Calculated properties

formula; symmetry; system; functional; remark; result
InGaZnO4 (R3m) with Re on 11.1% of the Zn sites (1.4×10²¹ cm⁻³); -; crystal with Ga and Zn in separate layers, periodic array of neutral dopants, at the undoped r2SCAN lattice, site symmetry 1, no spin-orbit coupling; LAK on r2SCAN geometries; "not checked against measurements; another form is close in energy, and other methods may prefer it"; "doping-induced valence band edge shift (aligned at the host cores) -0.136 eV; remaining spectral weight at the top of the valence band 68 %; rhenium character of the valence band edge 1.0 %; difference in valence band edge energy between spin channels (minority minus majority) 0.053 eV; doping-induced conduction band edge shift (aligned at the host cores) 0.137 eV; band-unfolding weight of the CBM state 52 %"
hydroxylated m-HfO2(-111) with 2.3 terminal and 2.3 bridging OH per nm²; -; reaction O-H* + ZrI4 → O-ZrI3* + HI (first ligand exchange), simulation cell of area 1.31 nm²; r2SCAN+rVV10; other bonds change too; "zero-point correction to the activation barrier (from the start of the path) -0.01 eV; ZPE(TS) − ZPE(separated reactants) 0.02 eV; ZPE correction to the reaction energy from separated reactants to separated products -0.12 eV"
the reaction CH2CH* → C2H2* + H* on Ir(100); -; -; RPBE//rev-vdW-DF2; not checked against measurements; energy change of the surface reaction, each species adsorbed on its own -0.74 eV
aqueous cleavage of the Si-O bond of Si(OH)3-OB(OH)3⁻ (a cluster model of borosilicate glass) by H3PO4 with H3O⁺; -; associative reaction path, 1 M etchant as a preformed complex, 3 added explicit waters; PBE0-D3(BJ)/SMD//B3LYP-D4; this method missed its lab check; "maximum Gibbs energy rise from the reactants or any minimum to a later transition state at 25 °C 61.7 kJ/mol; log10 k (Eyring, per bond, k in s⁻¹, 25 °C, 1 M preassociated etchant) 2.0"
third transition state in the aqueous cleavage of the In-O bond of In(OH)2(H2O)-OSi(OH)3 (a cluster model of a silicate of In) by HF with H3O⁺; -; "3 further explicit waters, etchant at 1 mol/L, its parts already together, a path on which the metal first binds the new group; at this point: In-O breaks"; ωB97M-V/SMD//B3LYP-D4; -; "WBI(In–O_leaving) 0.14; central In atomic charge (IAO) 1.62 e; IAO partial charge of the leaving oxygen atom -0.88 e"
(0001)-oriented α-Al2O3 with its surface hydroxylated to 15.3 bridging OH per nm²; -; "O atom (in C6H14AlO2; bonded to C and Al; accepting an H bond from O; one of 2 alike) of the adsorbed product of the step O-H* + Al(OiPr)3 → O-Al(OiPr)2* + iPrOH, surface coverage 0.73 nm⁻²"; r2SCAN ΔSCF on r2SCAN+rVV10 geometries; "not checked against measurements; the product may have lower forms"; "core-level O 1s binding-energy shift (relative to O bonded to C and Al in gaseous Al(OiPr)3) -2.15 eV; initial-state part of the O 1s shift (relative to O bonded to C and Al in gaseous Al(OiPr)3) -1.30 eV; final-state (screening) part of the O 1s shift (relative to O bonded to C and Al in gaseous Al(OiPr)3) -0.85 eV"
ordered Ga0.25Al0.75P; P-43m, no. 215; Li substitutional on Ga, chemically ordered alloy, elemental reservoirs (Δμ_i = 0 for all species); HSE; "not converged with the cell's size; not checked against measurements"; E_form at the VBM (q = -1) 3.23 eV
silicon carbodiimide nitride; Aea2, no. 41; Ba substitutional on Si; r²SCAN; this charge state isn't settled; "distance between Ba and its nearest neighbor N in the +2 charge state 2.60 Å; Ba displacement from the ideal lattice site, charge state +2 1.63 Å; distance between Ba and its nearest neighbor N in the +1 charge state 2.59 Å; Ba displacement from the ideal lattice site, charge state +1 1.64 Å"
a single Zr adatom at an A step (with a square microfacet) of Ti(0001); -; -; transition-state theory on r2SCAN+rVV10 with PBEsol's prefactor; this method missed its lab check on barriers; "Γ_hop per path for step descent at 25 °C 2.3e-12 s⁻¹; Γ_hop per path for step descent at 100 °C 1.4e-07 s⁻¹; Γ_hop per path for step descent at 250 °C 0.039 s⁻¹; Γ_hop per path for step descent at 400 °C 41 s⁻¹"
cobalt aluminide; Pm-3m, no. 221; tensile axis ∥ [221], all other σ_ij = 0; r²SCAN; run without spin, though a magnetic state lies lower at the highest stress; transverse strain perpendicular to the loading direction and to [1-10] at 15% tensile strain -3.3 %
reaction Hf(CH3)2Cp2* + H* → Hf(CH3)2(Cp)* + CpH* on Hf/N-terminated HfN(100); -; -; harmonic transition-state theory on optB88-vdW//rev-vdW-DF2; "the same calculation in rev-vdW-DF2 missed its lab check on barriers; an adsorbed state has a lower form, perhaps behind a barrier; the saddle is only one stage's, and another may be higher; a lower minimum lies just before the saddle; DFT didn't follow the whole path"; "log10 of the forward reaction rate per site in s⁻¹ at unit coverages and 200 °C -3.1; log10 of the forward reaction rate per site in s⁻¹ at unit coverages and 300 °C -0.7; log10 of the forward reaction rate per site in s⁻¹ at unit coverages and 400 °C 1.0"
amorphous In-Ga-Zn oxide (In:Ga:Zn = 1:2:1); -; "Ga atom (bonded to 4 O; 3.96 Å from the defect) at an O vacancy (charge 0; the missing O was bonded to 1 In, 1 Ga and 1 Zn; nearest metals Ga at 1.7 Å, Zn at 1.7 Å, In at 2.9 Å, Ga at 3.1 Å and Ga at 3.2 Å)"; r²SCAN; "not checked against measurements; a learned potential made the glass; includes a lasting rearrangement of the glass; with the core hole its sign may differ"; "initial-state Ga 1s core-level shift (CLS) from the mean Ga binding energy in the defect-free film 0.39 eV; initial-state Ga 1s core-level binding energy shift relative to the same atom in the defect-free structure 0.03 eV"
clean low-quartz SiO2(0001) terminated by siloxane bridges; -; "band of the symmetric N-C stretch of CH3 bonded to N (mixed with the rock of CH3 bonded to N; Si-N stretch of N bonded to two C and Si; one mode per cell) at the reacting site after the step SiMe3(NMe2) → SiMe3* + NMe2*, simulation cell of 1.4 nm²"; GGA-PBEsol; the product may have lower forms; mean length of the bonds involved in the stretch 1.451 Å
boron phosphide; F-43m, no. 216; Sc_B at the (111) CTB, rotation twin, q = 0; HSE06 on r2SCAN geometries (VASP); "not checked against measurements; a lower structure may be missing"; "E_seg at the site nearest the fault plane, negative for binding 0.074 eV; E_seg at the most stable site near the fault, negative for binding -0.167 eV"
silicon; P6_3/mmc, no. 194; hexagonal-diamond structure, in shear on (0001) along [1-100], other stresses relaxed; r²SCAN; -; "strain perpendicular to the slip plane at a shear strain of 1.4% 0.0 %; strain perpendicular to the slip plane at a shear strain of 3.5% 0.0 %; strain perpendicular to the slip plane at a shear strain of 7% 0.0 %; strain perpendicular to the slip plane at a shear strain of 10.5% -0.1 %; strain perpendicular to the slip plane at a shear strain of 14% -0.1 %; strain perpendicular to the slip plane at a shear strain of 17.5% -0.2 %"
reaction of WBr5 with CH3SH to form W(CH3S)Br4 and HBr in the gas phase; -; -; PBE0-D3(BJ)//ωB97X-D3(BJ); "the same calculation in ωB97M-V missed its lab check on transition metals' reaction enthalpies; strong spin-orbit coupling is left out"; Δ_rH(298 K) -28.0 kJ/mol
(0001)-oriented β-Si3N4 with 6.0 NH2 and 6.0 NH surface species per nm²; -; loss peak (mostly the antisymmetric N-H stretch of weakly hydrogen-bonded NH2 bonded to Si) in the infrared difference spectrum (after less before, reacting groups only, field normal to the surface, 20 cm-1 line width) of the step N-H* + SiMe3Cl → N-SiMe3* + HCl, simulation cell of 1.5 nm²; r2SCAN+rVV10; "such values missed their lab check in r2SCAN+rVV10; the product may have lower forms"; harmonic frequency 3598 1/cm
zinc blende gallium(III) phosphide; -; Si–vacancy defect pair (Si(Ga)–Va(Ga)), charge -1, spin 1/2, about C1 symmetry, nucleus: Ga with 4 P at 2.35 to 2.38 Å, 2.35 Å from the atom with the most spin; DD-PBE0 on HSE06 geometries; -; spin-up minus spin-down electron count in the atom's Voronoi cell 0.010 electrons
Si-Si bond-breaking attack of OH⁻(aq) on the SiF3-SiH2F cluster model of silicon; -; explicit solvation by 3 further H2O, 1 mol dm⁻³ etchant, by an associative mechanism; DLPNO-CCSD(T)/CBS//B3LYP-D4 plus ωB97M-V/SMD solvation; "this method missed its lab check; the change with temperature is unreliable"; decadic logarithm of the Eyring–Polanyi rate per bond in s⁻¹ at 80 °C with etchant at 1 mol dm⁻³ 0.6
In-Ga-O in the amorphous phase (In:Ga at. ratio 3:1); -; "In atom (neighbours O at 2.07, 2.11, 2.22 and 2.32 Å; H at 1.97 Å; nearest metal In at 3.33 Å; 1.97 Å from the defect) at an O vacancy holding one H (charge -1; as H on metal; the missing O was bonded to 4 In; nearest metals In at 2.0 Å, In at 2.3 Å, In at 2.3 Å, In at 2.3 Å and In at 3.6 Å)"; LAK on r2SCAN geometries; "such values missed their lab check, which had only other elements; a learned potential made the glass; it may ionize in a larger cell; metals trap two of the electrons, and in HSE06 such forms are almost never as stable as charge +1"; "¹¹⁵In NQCC (C_Q) 233 MHz; EFG asymmetry parameter η 0.82"
polar orthorhombic (Pca21) Hf0.5Zr0.5O2 with Sn on 6.25% of the cation sites; -; (001) film biaxially strained by -2%, one Hf15Zr15Sn2O64 SQS, P reversal in 32 f.u., lowest path found, path unconstrained; HSE06 on r2SCAN+rVV10 geometries; -; calculated bandgap (at the transition state) 5.51 eV
non-crystalline In–Ga–Zn oxide with [In]:[Ga]:[Zn] = 2:3:1; -; "In atom (bonded to 5 O; 2.60 Å from the defect) at an O vacancy with one H 2.5 Å away (charge -1; as H on metal; the missing O was bonded to 2 In, 1 Ga and 1 Zn; the metals nearest to the vacant site are In at 1.6 Å, Ga at 1.7 Å, Zn at 2.3 Å, In at 2.6 Å and In at 3.5 Å)"; r²SCAN; "not checked against measurements; a learned potential made the glass; metals trap two of the electrons, and in HSE06 such forms are almost never as stable as charge +1; without the cell's charged background, about 0.2 eV higher per unit of positive charge; with the core hole its sign may differ"; "initial-state In 1s core-level shift (CLS) from the mean In binding energy in the defect-free film 0.00 eV; initial-state In 1s core-level binding energy shift relative to the same atom in the defect-free structure -0.07 eV"
zirconium orthosilicate; I4_1/amd, no. 141; Pt at an interstitial site; HSE; "a lower state may be missing; a charge may not be stable; this method missed its lab check on levels"; PL FWHM (300 K, electron capture, initial charge +1) 0.81 eV
zinc blende indium(III) phosphide; -; P-on-In antisite, charge +1, spin 1/2, about C3v symmetry, nucleus: P with 4 P at 2.28 to 2.61 Å, part of the defect, 2.61 Å from the atom with the most spin; DD-PBE0 on HSE06 geometries; "its structure isn't quite that of the measured centre; the isotropic part lacks core polarization"; "isotropic ³¹P hyperfine coupling constant 2282 MHz; dipolar ³¹P hyperfine coupling T (A∥ = A_iso + 2T) 21.5 MHz"